DFT results

DD-RSH-CAM gives an Er-on-Ga substitution (Er_Ga) in wurtzite GaN an only stable charge state of 0.00 e.

DD-RSH-CAM gives a B-on-Ga substitution (B_Ga) in zinc-blende GaAs in F4̄3m, #216 an only stable charge state of 0.00 e.

r²SCAN+rVV10 with HSE06 band edges gives a Te-on-S substitution (Te_S) in tungstenite (WS₂) in P6₃/mmc, #194 an only stable charge state of 0.00 e.

HSE06 gives Sn on Ge's site in rutile GeO2 in P42/mnm an only stable charge state of 0.00 e.

r²SCAN with HSE06 band edges gives Hf on Ti's site in tetragonal PbTiO3 in P4mm an only stable charge state of 0.00 e.

r²SCAN with HSE06 band edges gives an In-on-Ga substitution (In_Ga) in monoclinic GaAl₇N₈ in Cm, #8 (an ordered alloy) an only stable charge state of 0.00 e.

r²SCAN+rVV10 with HSE06 band edges gives a Be-on-Sn substitution (Be_Sn) in α-SnO in P4/nmm, #129 (remark: this method missed its lab check) an only stable charge state of 0.00 e.

r²SCAN with HSE06 band edges gives In on Ti's site in cubic SrTiO3 in Pm-3m (remark: a further charge may be stable; this method missed its lab check) an only stable charge state of -1 e.

HSE06 predicts that a Nb-on-Ta substitution (Nb_Ta) in anosovite-type Ta₃N₅ (on the 8f site with 6 N neighbours at a mean 2.09 Å) (remark: a lower state may be missing) has an only stable charge state of 0.00 e.

HSE06 predicts that a B-on-In substitution (B_In) in cubic In₃AlAs₄ in P4̄3m, #215 (an ordered alloy) has an only stable charge state of 0.00 e.

HSE06 predicts that O on Se's site in gamma-InSe in R3m (on the 3a site with 3 In neighbours at a mean 2.65 Å) has an only stable charge state of 0.00 e.

r²SCAN with HSE06 band edges gives an O interstitial (Oᵢ) in diamond-cubic Ge in Fd3̄m, #227 (remark: a further charge may be stable; a lower state may be missing; this method missed its lab check) an only stable charge state of 0.00 e.

r²SCAN with HSE06 band edges predicts that As on P's site in zinc-blende BP in F-43m has an only stable charge state of 0.00 e.

r²SCAN+rVV10 with HSE06 band edges gives a Ba-on-Ge substitution (Ba_Ge) in α-GeTe in R3m, #160 (remark: this method missed its lab check) an only stable charge state of 0.00 e.

HSE06 predicts that a Na interstitial (Naᵢ) in polar orthorhombic HfO₂ in Pca2₁, #29 (remark: the carriers may be the host's own; a lower state may be missing; a further charge may be stable; this method missed its lab check) has an only stable charge state of 1 e.

DD-RSH-CAM gives Sb on P's site in zinc-blende GaP in F-43m (remark: a further charge may be stable) an only stable charge state of 0.00 e.

DD-RSH-CAM gives a Hf-on-Si substitution (Hf_Si) in 3C-SiC in F4̄3m, #216 an only stable charge state of 0.00 e.

DD-RSH-CAM predicts that Al on Bi's site in rhombohedral Bi2Te3 in R-3m (remark: a further charge may be stable; this method missed its lab check) has an only stable charge state of 0.00 e.

r²SCAN+rVV10 with HSE06 band edges gives a Cr-on-As substitution (Cr_As) in monoclinic As₂Se₃ in C2/m, #12 (on the 4i site with 6 Se neighbours at a mean 2.68 Å) (remark: a further charge may be stable; this method missed its lab check) an only stable charge state of 0.00 e.

r²SCAN+rVV10 with HSE06 band edges predicts that interstitial P in 2H-MoSe2 in P63/mmc (remark: a lower state may be missing; a further charge may be stable) has an only stable charge state of -1 e.

DD-RSH-CAM gives interstitial Pd in 2H-MoS2 in P63/mmc (remark: a lower state may be missing; a further charge may be stable; this method missed its lab check) an only stable charge state of 0.00 e.

r²SCAN with HSE06 band edges predicts that a P-on-N substitution (P_N) in wurtzite InN in P6₃mc, #186 (remark: this method missed its lab check) has an only stable charge state of 0.00 e.

r²SCAN with HSE06 band edges gives a Ga-on-B substitution (Ga_B) in monoclinic Al₇BN₈ in Cm, #8 (an ordered alloy) (remark: a further charge may be stable) an only stable charge state of 0.00 e.

r²SCAN with HSE06 band edges gives an Er-on-Al substitution (Er_Al) in cubic AlAs (remark: a further charge may be stable) an only stable charge state of 0.00 e.

HSE06 gives a Zr-on-Si substitution (Zr_Si) in zinc-blende GeSi an only stable charge state of 0.00 e.

DD-RSH-CAM gives a Ti-on-Sb substitution (Ti_Sb) in rhombohedral Sb₂Te₃ in R3̄m, #166 (remark: a further charge may be stable; this method missed its lab check) an only stable charge state of 0.00 e.

HSE06 gives a P-on-As substitution (P_As) in cubic InAs in F4̄3m, #216 (remark: this method missed its lab check) an only stable charge state of 0.00 e.

HSE06 predicts that an Er-on-Al substitution (Er_Al) in cubic GaAl₃P₄ in P4̄3m, #215 (an ordered alloy) has an only stable charge state of 0.00 e.

DD-RSH-CAM predicts that an Al-on-B substitution (Al_B) in c-BN has an only stable charge state of 0.00 e.

DD-RSH-CAM predicts that a Li-on-Cu substitution (Li_Cu) in cubic Cu₂O in Pn3̄m, #224 has an only stable charge state of 0.00 e.

DD-RSH-CAM predicts that a Na interstitial (Naᵢ) in α-Si₃N₄ (remark: the carriers may be the host's own; a lower state may be missing; a further charge may be stable; this method missed its lab check) has an only stable charge state of 1 e.

HSE06 gives Sn on Ti's site in Pb2ZrTiO6 in R3m an only stable charge state of 0.00 e.